DFT results

TiO<sub>2</sub> (112) (I4<sub>1</sub>/amd) deposited on CaTiO<sub>3</sub> (010) (Pnma)
functional: r²SCAN+rVV10 with HSE06 band edges
valence offset (film less substrate): -0.0280 eV
conduction offset (film less substrate): -0.362 eV

Ca<sub>3</sub>SnO (100) (Pm-3m) deposited on Ca<sub>4</sub>Sb<sub>2</sub>O (001) (I4/mmm)
functional: r²SCAN+rVV10 with HSE06 band edges
valence offset (film less substrate): 2.26 eV
conduction offset (film less substrate): 1.13 eV

Sr<sub>2</sub>TiO<sub>4</sub> (001) (I4/mmm) deposited on Cu<sub>2</sub>WS<sub>4</sub> (001) (I-42m)
functional: r²SCAN+rVV10 with HSE06 band edges
valence offset (film less substrate): 1.38 eV
conduction offset (film less substrate): 2.61 eV

GeO<sub>2</sub> (10-10) (P3<sub>1</sub>21) deposited on ZnS (110) (F-43m)
functional: r²SCAN+rVV10 with HSE06 band edges
valence offset (film less substrate): -2.21 eV
conduction offset (film less substrate): -0.184 eV

IrF<sub>3</sub> (0001) (R-3c) deposited on Al<sub>2</sub>O<sub>3</sub> (0001) (R-3c)
functional: r²SCAN+rVV10 with HSE06 band edges
valence offset (film less substrate): 0.890 eV
conduction offset (film less substrate): -4.08 eV

Pnma LaAsTe(101) on F-43m InP(100)
functional: r²SCAN+rVV10 with HSE06 band edges
valence offset (film less substrate): 0.397 eV
conduction offset (film less substrate): -0.530 eV

CdS (111)A (F-43m) deposited on Al<sub>2</sub>O<sub>3</sub> (0001) (R-3c)
functional: r²SCAN+rVV10 with HSE06 band edges
valence offset (film less substrate): 1.33 eV
conduction offset (film less substrate): -4.75 eV

SrO (100) (Fm-3m) deposited on Si<sub>3</sub>Ge (110) (P-4m2) [diamond structure (100)]
functional: r²SCAN+rVV10 with HSE06 band edges
valence offset (film less substrate): -2.65 eV
conduction offset (film less substrate): 1.30 eV

La<sub>2</sub>O<sub>3</sub> (0001) (P-3m1) deposited on La<sub>3</sub>TaO<sub>7</sub> (110) (Cmcm)
functional: r²SCAN+rVV10 with HSE06 band edges
valence offset (film less substrate): -0.484 eV
conduction offset (film less substrate): -0.138 eV

SrHfO<sub>3</sub> (001) (Pnma) deposited on CoAl<sub>2</sub>O<sub>4</sub> (110) (Fd-3m), lattice match 2
functional: r²SCAN+rVV10 with HSE06 band edges
valence offset (film less substrate): -1.44 eV
conduction offset (film less substrate): -0.785 eV

Ag<sub>3</sub>PS<sub>4</sub> (010) (Pmn2<sub>1</sub>) deposited on CaCrO<sub>4</sub> (100) (I4<sub>1</sub>/amd)
functional: r²SCAN+rVV10 with HSE06 band edges
valence offset (film less substrate): 2.49 eV
conduction offset (film less substrate): 1.23 eV

Cc Cu2SiS3(010) on F-43m InAs(110)
functional: r²SCAN+rVV10 with HSE06 band edges
valence offset (film less substrate): -0.355 eV
conduction offset (film less substrate): 1.86 eV